1. Hf₅TiRh₈In₂ [P2/m], -1.2% biaxial strain in the (100) plane: HISS theoretical electronic band gap 0.00 eV